DFT results

RbLi2AcF6 (P4/mmm, No. 123) by HSE06 -> calculated direct band gap 9.26 eV